Computed values

- Rb2LiTeH in P4/mmm: PET-OMat-S (machine-learned potential) elastic constant C44 16.83 GPa, Poisson's ratio (Hill average) 0.276, longitudinal speed of sound in a polycrystal 2.881 km/s, transverse speed of sound in a polycrystal 1.603 km/s, elastic Debye temperature 169.7 K
- In2Ga3Sb5 in R3m: PET-OMAD-S (machine-learned potential) elastic constant C44 19.92 GPa, Poisson's ratio (Hill average) 0.284, Vickers hardness (empirical estimate) 3.402 GPa, longitudinal speed of sound in a polycrystal 3.644 km/s, transverse speed of sound in a polycrystal 2.002 km/s, elastic Debye temperature 211.6 K